Calculated properties

(100)-oriented orthorhombic TiRh5 surface [Cmmm], slab thickness = 5.7 Å by vdW-DF3-opt1 (remark: doubtful: it includes the strain energy of another functional's geometry) → surface energy 2.9 J m-2